A Cu atom occupying a Pd lattice site (next to 3 Ag, 6 Pd and 5 Sc) in Sc$_3$Pd$_4$Ag (R-3m, No. 166) (substituted fraction x = 1/16) was studied in OFR2 (remark: doubtful: it includes the strain energy of another functional's geometry), where its substitution energy E$_{sub}$ equals 1.13 eV.
Within MACE-MPA-0 (machine-learned potential), a Mo atom occupying an Y lattice site (12-fold site) in YSi$_3$ (I4/mmm, No. 139) (substituted fraction x = 1/8) is found to have a substitution energy E$_{sub}$ of 2.72 eV.
H substituting for O (site 4 of 8) in SiO2 (C2/m) (1 in 24) was studied in MACE-MPA-0 (machine-learned potential), where its substitution energy E$_{sub}$ equals 5.46 eV.
H substituting for O (6-fold site) in Ba3SrTa2O9 (P-3m1) (1 in 27) was studied in SOGGA (remark: doubtful: it includes the strain energy of another functional's geometry), where its substitution energy E$_{sub}$ equals 5.14 eV.
Within DFT (PBEsol), a N atom occupying an O lattice site (next to 2 Cu) in YCuO$_3$ (Pbcm, No. 57) (substituted fraction x = 1/24) is found to have a substitution energy E$_{sub}$ of 4.03 eV.
A W atom occupying a Mn lattice site in TiVCrMn (P4mm, No. 99) (substituted fraction x = 1/8) was studied in r²SCAN+rVV10, where its substitution energy E$_{sub}$ equals 0.82 eV.
Within DFT (PBEsol), a Si atom occupying an In lattice site (site 2 of 2) in ScIn$_2$GaN$_4$ (R3m, No. 160) (substituted fraction x = 1/8) (remark: doubtful) is found to have a substitution energy E$_{sub}$ of -0.45 eV.
A P atom occupying a Se lattice site (site 3 of 4) in W$_2$RuSe$_4$ (P-1, No. 2) (substituted fraction x = 1/16) was studied in r²SCAN+D3(BJ)+SOC (remark: doubtful: it includes the strain energy of another functional's geometry), where its substitution energy E$_{sub}$ equals 1.52 eV.